## ordered Hf0.25Ti0.75In0.5Al0.5 (I4mm, No. 107)
PET-OMAD-S (machine-learned potential) results
bulk modulus: 106 GPa

## PtSe (Fm-3m, No. 225)
r²SCAN results
bulk modulus: 145 GPa

## Rh2LaSi2N (I4/mmm, No. 139)
PET-OMat-S (machine-learned potential) results
bulk modulus: 158 GPa

## In3ScSi4O14 (R-3m, No. 166)
GGA-PBEsol results
bulk modulus: 248 GPa

## inverse Heusler GaNiFe2
GGA-PBEsol results
bulk modulus: 200 GPa

## PtCo7 (Fm-3m, No. 225)
PET-OMat-S (machine-learned potential) results
bulk modulus: 173 GPa

## Hg2ZnCd7S4Se6 (Cm)
Stillinger-Weber (force field) results
bulk modulus: 59 GPa

## Al5NiPt3 (P3m1, No. 156)
PET-OMat-S (machine-learned potential) results
bulk modulus: 129 GPa

## Sn2Si3Ge2C (Pm, No. 6)
PET-OMat-S (machine-learned potential) results
bulk modulus: 69 GPa

## Ni3Pt2Co (Cm, No. 8)
GGA-PBEsol results
bulk modulus: 244 GPa

## ordered AgAlSe1.5S0.5 (C2, No. 5)
PET-OMat-S (machine-learned potential) results
bulk modulus: 54 GPa

## Al4Pt5PdCa2 (Cmmm, No. 65)
SevenNet-0 (machine-learned potential) results
bulk modulus: 132 GPa

## Bi2SnCd (I-42d, No. 122)
GGA-PBEsol results
bulk modulus: 37 GPa

## Sc6Se2S3 (C2/m, No. 12)
PET-MAD-S 1.6 (machine-learned potential) results
bulk modulus: 85 GPa

## ZrTeSe4 (C2/m)
MACE-MPA-0+D3(BJ) (machine-learned potential) results
bulk modulus: 28 GPa

## Zn2HgS3 (Pmm2, No. 25)
GGA-PBEsol results
bulk modulus: 72 GPa

## Ni5CuAl4 (P4/mmm)
MACE-MPA-0 (machine-learned potential) results
bulk modulus: 166 GPa

## Ti3NbCo8Al4 (Pm-3m)
MACE-MPA-0 (machine-learned potential) results
bulk modulus: 202 GPa

## VWO5 (P4/n)
PET-OMat-S (machine-learned potential) results
bulk modulus: 36 GPa

## Ni7Pt3Fe4 (P4/mmm, No. 123)
GGA-PBEsol results
bulk modulus: 229 GPa

## ZrRu2Si2 (I4/mmm)
MACE-MPA-0 (machine-learned potential) results
bulk modulus: 196 GPa

## VTiC (I-4m2, No. 119)
GGA-PBEsol results
bulk modulus: 190 GPa

## Sc2Pt2Ga3Al (Cm)
GGA-PBEsol results
bulk modulus: 129 GPa

## Ru3CoEu2Si4 (C222, No. 21)
GGA-PBEsol results
bulk modulus: 128 GPa